First-principles data

Na2NiTiO4 (P2/m, monoclinic) by r2SCAN => G-modulus 80 GPa, Young modulus 198 GPa
ScMnCo4Al2 (P4/mmm, tetragonal), double counting: fixed, bands: r2scan, kelvin: 600 by r²SCAN+DMFT at 600 K with a fixed double counting, paramagnetic, with an assumed rate for phonons (remark: sensitive to the assumed scattering) => paramagnetic-state thermoelectric power at 600 K from dynamical mean-field theory -31 μV/K
ZrNb2C3 (P4/nmm, tetragonal), (0 0 1) slab by r2SCAN => work function Φ 3.61 eV
SnSbSeSF (C2/m, monoclinic) by HSE06+D3, of the electrons alone, at long wavelengths => birefringence 0.715, real part of the refractive index 3.104
RbErSbF7 (Cmcm, orthorhombic) by r²SCAN+rVV10 => cell volume per atom 17.0 A^3/atom
TiO2 (Pbcn) by HSE06 => low-frequency dielectric constant 272.8; vs measured: TiO2 (phase not stated): static permittivity 100 (typical value)
BiGaO3 (R3c, rhombohedral) by r²SCAN, of the electrons alone, at long wavelengths => birefringence 0.066, real part of the refractive index 2.348
CsRb2Fe8Te8 (Immm) by r2SCAN => G-modulus 12 GPa, Young modulus 31 GPa